Computed values

PBE gives LiCo2Tl (space group P63/mmc) a density of states N(E) averaged over approximately EF ± 0.2 eV of 1.044 states/eV per atom, a degree of spin polarisation around EF of -60.04 % and a maximum local spin moment of 1.422 μB.

PBEsol predicts that a 2D slab of TiReS2Se2 has a density of states N(E) averaged over approximately EF ± 0.2 eV of 0.337 states/eV per atom.

PBE+D3(BJ) predicts that Sb2S2Te (space group I4/mmm) (P = 6 GPa) (remark: doubtful) has a density of states N(E) averaged over approximately EF ± 0.2 eV of 0.104 states/eV per atom.

rev-vdW-DF2 predicts that Mn2PBr (space group R3m) (P = 1.5 GPa) (remark: doubtful) has a density of states N(E) averaged over approximately EF ± 0.2 eV of 0.540 states/eV per atom and a degree of spin polarisation around EF of -20.85 %.

LAK predicts that TaNiGeSi (space group Pmn21) (lattice parameters set to HfNiGeSi values) has a density of states N(E) averaged over approximately EF ± 0.2 eV of 0.572 states/eV per atom.

revPBE gives B2 MgY (space group Pm-3m) a density of states N(E) averaged over approximately EF ± 0.2 eV of 1.275 states/eV per atom and an average Fermi velocity of 3.104 10⁵ m/s.

PBE gives HfRuP (space group P-62m) a density of states N(E) averaged over approximately EF ± 0.2 eV of 0.587 states/eV per atom.

PBE gives AlB2-type ScB2 (P = 3 GPa) a density of states N(E) averaged over approximately EF ± 0.2 eV of 0.307 states/eV per atom, an average Fermi velocity of 6.015 10⁵ m/s, a Drude plasma energy ħω_p averaged over directions of 5.592 eV, a Drude plasma frequency for light polarized in the basal plane of 5.724 eV, a c-axis Drude plasma frequency of 5.316 eV and a (ρλ)_avg over directions of 9.909 10⁻¹⁶ Ω m².